Formula	Space group	Theory	Remark	Result
YCuTe2	P3m1	r2SCAN+rVV10	-	atomic volume 27.7 Å3/atom
Au6CdZn3	P21/m	DFT-r2SCAN	-	magnetic moment per atom 0.00 μ_B/atom
Cs4SrBr6	R-3c	r2SCAN+rVV10	-	magnetic moment per atom 0.00 μ_B/atom
Cd2SnO4	Pbam	r2SCAN+rVV10	-	hole polaron level depth (ε_pol − E_VBM) 0.52 eV; STH binding energy 0.14 eV
Hf3Ge(111)	P42/n	r2SCAN+rVV10	-	surface formation energy 2.26 J/m^2
La3AlS6(131)	Cmc21	DFT-r2SCAN	-	surface formation energy 0.64 J/m^2
Hf3Ti2Ge3(10-10)	P63/mcm	DFT-PBEsol	-	vacuum work function 4.59 eV
Cd2OS(110)	I-42d	r2SCAN+rVV10	-	semilocal electron affinity χ = E_vac − E_C 5.44 eV; depth of the valence band maximum below the vacuum level in semilocal DFT 6.05 eV
In4GeS3(001)	I4/mmm	DFT-r2SCAN	-	r²SCAN adsorption energy E_ads of molecularly adsorbed H2O -0.54 eV
Cu8Ti15GeO40	P1	DFT-HSE06	the magnetic order is undecided	magnetic moment per atom 0.00 μ_B/atom
KZr2Te6	Immm	r2SCAN+rVV10	-	ρ 5.84 g/cm³; ΔE vs. competing phases -3 meV/atom; E_coh per atom 4.06 eV/atom; electronic DOS g(E_F) 0.14 per eV per atom
Rb16K7NaRh8Cl48	P-3m1	HSEsol	-	magnetic moment per atom 0.00 μ_B/atom